Computed values

According to hybrid DFT (HSE06), trigonal B1 Ga2 P3 (space group P3m1, No. 156) (-1.2% uniaxial strain along [0001]) has a theoretical smallest valence-to-conduction band gap at the same k-point of 1.672 eV.

At the evGW0@r²SCAN level, monoclinic B2 F10 Li3 Na1 (space group C2/m, No. 12) (+1% biaxial strain in the (001) plane, other dimensions held) shows a theoretical smallest valence-to-conduction band gap at the same k-point of 12.63 eV.

According to hybrid DFT (HSE06), monoclinic Al2 Ba2 O5 (space group C2/m, No. 12) has a theoretical smallest valence-to-conduction band gap at the same k-point of 5.609 eV.

At the DFT (r2SCAN) level, orthorhombic sodium borofluoride shows a theoretical smallest valence-to-conduction band gap at the same k-point of 9.382 eV.

At the DD-r²SCANH level, trigonal Hf2 Pt1 S10 Sn2 (space group P-3m1, No. 164) shows a theoretical smallest valence-to-conduction band gap at the same k-point of 2.422 eV.

At the DFT (r2SCAN) level, orthorhombic C4 Si3 Ti1 (space group Amm2, No. 38) (+2% biaxial strain in the (001) plane, other dimensions held) shows a theoretical smallest valence-to-conduction band gap at the same k-point of 2.022 eV.

According to DFT (r2SCAN), trigonal K1 La1 Li2 P2 (space group P-3m1, No. 164) has a theoretical smallest valence-to-conduction band gap at the same k-point of 1.812 eV.

At the AM05 level, rhombohedral Ge3 Se2 Sn2 Te3 (space group R3m, No. 160) shows a theoretical smallest valence-to-conduction band gap at the same k-point of 0.479 eV.

At the HISS level, monoclinic SrTa2O6 (strontium metatantalate) (space group C2/m, No. 12) (on the lattice of CaTa2O6) shows a theoretical smallest valence-to-conduction band gap at the same k-point of 6.581 eV. Measurements on unstrained SrTa2O6 (orthorhombic, Pnma) find a band gap of 4.4 eV.

According to HISS, tetragonal Be2 S1 Se1 (space group I-42d, No. 122) has a theoretical smallest valence-to-conduction band gap at the same k-point of 4.123 eV.

At the mBJ level, ZnAs (space group Pbca) (at 4 GPa) (remark: doubtful) shows a theoretical smallest valence-to-conduction band gap at the same k-point of 1.518 eV.

At the HSE06+D3(BJ) level, triclinic H4 In3 Se4 Tl1 (space group P1, No. 1) (on the lattice of TlIn3H4S4) shows a theoretical smallest valence-to-conduction band gap at the same k-point of 2.543 eV.

At the DSH+SOC level, rhombohedral F3 In3 S1 Se2 (space group R32, No. 155) shows a theoretical smallest valence-to-conduction band gap at the same k-point of 2.610 eV.

At the DFT (LDA) level, trigonal Cs1 I6 Sr1 Tl1 (space group P312, No. 149) shows a theoretical smallest valence-to-conduction band gap at the same k-point of 0.949 eV.

At the evGW0@PBEsol level, tetragonal Al1 Be2 Cu1 S4 (space group I-42m, No. 121) shows a theoretical smallest valence-to-conduction band gap at the same k-point of 3.585 eV.

At the hybrid DFT (HSE06) level, cubic ScOF (scandium oxide fluoride) (space group F-43m, No. 216) shows a theoretical smallest valence-to-conduction band gap at the same k-point of 6.859 eV.